Calculated properties

Crystal & Symmetry & Method & Result \\
\hline
BeMgO2 & Pna2_1, no. 33 & r2SCAN & √⟨u²⟩ per Cartesian component for Mg at 0 K 0.050 Å; √⟨u²⟩ per Cartesian component for Be at 0 K 0.058 Å; √⟨u²⟩ per Cartesian component for O at 0 K 0.051 Å \\
AlMgLiH6 & P321, no. 150 & r2SCAN & √⟨u²⟩ per Cartesian component for Li at 0 K 0.092 Å; √⟨u²⟩ per Cartesian component for Mg at 0 K 0.060 Å; √⟨u²⟩ per Cartesian component for Al at 0 K 0.054 Å; √⟨u²⟩ per Cartesian component for H at 0 K 0.136 Å \\
PdZnSrF6 & P312, no. 149 & r2SCAN & √⟨u²⟩ per Cartesian component for Sr at 0 K 0.043 Å; √⟨u²⟩ per Cartesian component for Zn at 0 K 0.045 Å; √⟨u²⟩ per Cartesian component for Pd at 0 K 0.039 Å; √⟨u²⟩ per Cartesian component for F at 0 K 0.069 Å \\
BiAlTeO6 & P312 & r2SCAN & √⟨u²⟩ per Cartesian component for Bi at 0 K 0.031 Å; √⟨u²⟩ per Cartesian component for Al at 0 K 0.044 Å; √⟨u²⟩ per Cartesian component for Te at 0 K 0.028 Å; √⟨u²⟩ per Cartesian component for O at 0 K 0.054 Å \\
Ba4LuRe2O12 & R-3m & r2SCAN & √⟨u²⟩ per Cartesian component for Ba at 0 K 0.038 Å; √⟨u²⟩ per Cartesian component for Lu at 0 K 0.028 Å; √⟨u²⟩ per Cartesian component for Re at 0 K 0.026 Å; √⟨u²⟩ per Cartesian component for O at 0 K 0.061 Å \\
SnDy2S5 & Pbam, no. 55 & r2SCAN & √⟨u²⟩ per Cartesian component for Dy at 0 K 0.034 Å; √⟨u²⟩ per Cartesian component for Sn at 0 K 0.036 Å; √⟨u²⟩ per Cartesian component for S at 0 K 0.049 Å \\
HfGe & Fm-3m, no. 225 & r2SCAN & √⟨u²⟩ per Cartesian component for Hf at 0 K 0.031 Å; √⟨u²⟩ per Cartesian component for Ge at 0 K 0.037 Å \\
BaNd2ZnO5 & I4/mcm & r2SCAN & √⟨u²⟩ per Cartesian component for Ba at 0 K 0.037 Å; √⟨u²⟩ per Cartesian component for Nd at 0 K 0.031 Å; √⟨u²⟩ per Cartesian component for Zn at 0 K 0.039 Å; √⟨u²⟩ per Cartesian component for O at 0 K 0.062 Å \\
Pr3WO6(BO3) & P63 & r2SCAN & √⟨u²⟩ per Cartesian component for Pr at 0 K 0.032 Å; √⟨u²⟩ per Cartesian component for W at 0 K 0.027 Å; √⟨u²⟩ per Cartesian component for B at 0 K 0.052 Å; √⟨u²⟩ per Cartesian component for O at 0 K 0.057 Å \\
cubic TmH2 & - & r2SCAN & √⟨u²⟩ per Cartesian component for Tm at 0 K 0.031 Å; √⟨u²⟩ per Cartesian component for H at 0 K 0.126 Å \\
Al4Ba3O9 & P-1, no. 2 & r2SCAN & √⟨u²⟩ per Cartesian component for Ba at 0 K 0.038 Å; √⟨u²⟩ per Cartesian component for Al at 0 K 0.045 Å; √⟨u²⟩ per Cartesian component for O at 0 K 0.060 Å \\
Ga2Mg2SeS4 & P-3m1, no. 164 & r2SCAN+rVV10 & √⟨u²⟩ per Cartesian component for Mg at 0 K 0.059 Å; √⟨u²⟩ per Cartesian component for Ga at 0 K 0.044 Å; √⟨u²⟩ per Cartesian component for Se at 0 K 0.042 Å; √⟨u²⟩ per Cartesian component for S at 0 K 0.052 Å \\
AlY & Cmcm, no. 63 & r2SCAN & √⟨u²⟩ per Cartesian component for Y at 0 K 0.042 Å; √⟨u²⟩ per Cartesian component for Al at 0 K 0.055 Å \\
Co2SrO4 & P2_1/m, no. 11 & r2SCAN+U & √⟨u²⟩ per Cartesian component for Sr at 0 K 0.036 Å; √⟨u²⟩ per Cartesian component for Co at 0 K 0.032 Å; √⟨u²⟩ per Cartesian component for O at 0 K 0.049 Å \\
MoCa3N4 & Pmn2_1, no. 31 & r2SCAN & √⟨u²⟩ per Cartesian component for Ca at 0 K 0.048 Å; √⟨u²⟩ per Cartesian component for Mo at 0 K 0.033 Å; √⟨u²⟩ per Cartesian component for N at 0 K 0.058 Å \\
CrGaF6 & R-3, no. 148 & r2SCAN+U & √⟨u²⟩ per Cartesian component for Ga at 0 K 0.036 Å; √⟨u²⟩ per Cartesian component for Cr at 0 K 0.037 Å; √⟨u²⟩ per Cartesian component for F at 0 K 0.060 Å \\
AuBi2GdO6 & P2/m, no. 10 & r2SCAN & √⟨u²⟩ per Cartesian component for Gd at 0 K 0.033 Å; √⟨u²⟩ per Cartesian component for Bi at 0 K 0.031 Å; √⟨u²⟩ per Cartesian component for Au at 0 K 0.030 Å; √⟨u²⟩ per Cartesian component for O at 0 K 0.058 Å \\
CoZr6As2 & P-62m, no. 189 & r2SCAN & √⟨u²⟩ per Cartesian component for Zr at 0 K 0.036 Å; √⟨u²⟩ per Cartesian component for Co at 0 K 0.044 Å; √⟨u²⟩ per Cartesian component for As at 0 K 0.038 Å \\
LaSiP3 & P2_1/c, no. 14 & r2SCAN & √⟨u²⟩ per Cartesian component for La at 0 K 0.037 Å; √⟨u²⟩ per Cartesian component for Si at 0 K 0.049 Å; √⟨u²⟩ per Cartesian component for P at 0 K 0.051 Å \\
NiAs-type MgTe & P63/mmc & r2SCAN+rVV10 & √⟨u²⟩ per Cartesian component for Mg at 0 K 0.065 Å; √⟨u²⟩ per Cartesian component for Te at 0 K 0.040 Å \\
AgAlGeO4 & I-4 & r2SCAN & √⟨u²⟩ per Cartesian component for Ag at 0 K 0.049 Å; √⟨u²⟩ per Cartesian component for Al at 0 K 0.045 Å; √⟨u²⟩ per Cartesian component for Ge at 0 K 0.038 Å; √⟨u²⟩ per Cartesian component for O at 0 K 0.060 Å \\
HfNb2C3 & P-3m1 & r2SCAN & √⟨u²⟩ per Cartesian component for Hf at 0 K 0.026 Å; √⟨u²⟩ per Cartesian component for Nb at 0 K 0.032 Å; √⟨u²⟩ per Cartesian component for C at 0 K 0.050 Å \\
Al2Ru2LaB & P4/mmm, no. 123 & r2SCAN & √⟨u²⟩ per Cartesian component for La at 0 K 0.035 Å; √⟨u²⟩ per Cartesian component for Ru at 0 K 0.032 Å; √⟨u²⟩ per Cartesian component for Al at 0 K 0.049 Å; √⟨u²⟩ per Cartesian component for B at 0 K 0.058 Å \\
BeK4As2 & R-3m, no. 166 & r2SCAN+rVV10 & √⟨u²⟩ per Cartesian component for K at 0 K 0.071 Å; √⟨u²⟩ per Cartesian component for Be at 0 K 0.077 Å; √⟨u²⟩ per Cartesian component for As at 0 K 0.054 Å \\